Ni7Au2 (space group P-62m) by MACE-MPA-0 (machine-learned potential) (remark: without LO-TO splitting) → top zone-centre optical mode 274 cm^-1
In3Al2P3As2 (space group R3m) by PET-OMAD-S (machine-learned potential) (remark: without LO-TO splitting) → top zone-centre optical mode 424 cm^-1
Mo5VTa2 (space group #139) by PET-MAD-S 1.6 (machine-learned potential) (remark: without LO-TO splitting) → top zone-centre optical mode 246 cm^-1
InNiGaF6 (space group P312) by PET-OMat-S (machine-learned potential) (remark: without LO-TO splitting) → top zone-centre optical mode 474 cm^-1